First-principles data

Within HSE06 hybrid DFT, RbUF6 (rubidium uranium fluoride) [R-3, No. 148] is found to have a bulk modulus B0 of 9 GPa. Within rVV10, Xe (xenon) [Fm-3m, No. 225] is found to have a bulk modulus B0 of 6 GPa. As measured, Xe (fcc, Fm-3m) has a bulk modulus of 3.7 GPa (0 K, adiabatic). Within HSE06 hybrid DFT, MgWMn2B4 (magnesium tungsten manganese boride) [Pmmm, No. 47] is found to have a bulk modulus B0 of 202 GPa. Within PET-OMAD-S (machine-learned potential), Cd4Sn2S3Te3 [P3m1, No. 156] is found to have a bulk modulus B0 of 59 GPa.